First-principles data

Ba$_{3}$ScIr$_{2}$O$_{9}$ (#164) by DFT-r2SCAN → Ba 5d partial density of states at the Fermi level per eV per Ba atom 0.044, Sc 3d partial density of states at the Fermi level per eV per Sc atom 0.038, Ir 5d partial density of states at the Fermi level per eV per Ir atom 0.89, O 2p partial density of states at the Fermi level per eV per O atom 0.14
α-GaO(OH) (#62) by DFT-r2SCAN → energy spacing of the two uppermost valence bands 0.00 eV
La$_{2}$MnRh$_{4}$Ge$_{3}$ (#115) by DFT-r2SCAN → shear modulus G 41.4 GPa, Young's modulus 112 GPa, transverse contraction ratio 0.36, ρ$_{calc}$ 8.60 g/cm³, bulk modulus B 134 GPa, universal anisotropy 0.23
La$_{3}$Au$_{4}$Zn$_{4}$ (#71) by DFT-r2SCAN → real part of the dielectric function at 633 nm -8.9, imaginary part of the dielectric constant at a wavelength of 633 nm 18